Within optPBE-vdW, rock-salt scandium nitride is found to have a calculated occupied-unoccupied gap of 0.015 eV. A neutral As vacancy defect (site 1 of 3) in GaAl$_6$P$_4$As$_3$ (R3m) (42-atom supercell) was studied in HSE06, where its calculated occupied-unoccupied gap equals 0.000 eV and its largest local magnetic moment (spin contribution) equals 0.071 μB.